Within PBEsol, Pd3Pt5 (I4/mmm, No. 139) is found to have a D_calc of 18.17 g/cm³, an avg. NN distance rNN of 2.754 Å, a lattice parameter along the a axis of 5.509 Å, a unit cell dimension c of 7.798 Å, a mean interatomic distance between platinum and its 12 nearest neighbouring atoms of 2.755 Å and a mean interatomic distance between palladium and its 12 nearest neighbouring atoms of 2.755 Å. Within PBE, the Pt_Cu defect in SrCaCu2Sb2 (P-3m1, No. 164) (substituted fraction x = 1/8) is found to have a lattice parameter along the a axis of 4.503 Å, a unit cell dimension c of 8.653 Å, a mean distance between the dopant and its 3 nearest neighbours of 2.663 Å and a per-atom volume change ΔV/V0 of 0.712 %. SnSi3CGe3 (Cm) was studied in PBEsol, where its lattice parameter along the a axis equals 7.677 Å, its lattice parameter b equals 7.614 Å, its unit cell dimension c equals 6.499 Å, its D_calc equals 4.633 g/cm³, its avg. NN distance rNN equals 2.142 Å and its β angle of the conventional unit cell equals 125.2 °. CoFe (R-3m, No. 166) was studied in PBEsol (remark: doubtful), where its density of states within about 0.2 eV of the Fermi energy equals 1.101 states/eV per atom and its degree of spin polarisation around EF equals -57.50 %.